* B2 TaRu in Pm-3m: r2SCAN-L DOS within ~0.2 eV of EF 1.609 states/eV per atom, avg. Fermi velocity vF 3.289 10⁵ m/s
* Co2Ag3Cu3 in Amm2: r²SCAN DOS within ~0.2 eV of EF 0.439 states/eV per atom, spin polarization near EF -36.72 %, maximum site-projected spin moment 1.787 μB
* SrPdPb3 intermetallic in I4mm: AM05 (remark: doubtful) DOS within ~0.2 eV of EF 0.372 states/eV per atom
* Ti4N3 in I4/mmm, at 5 GPa: r²SCAN DOS within ~0.2 eV of EF 0.519 states/eV per atom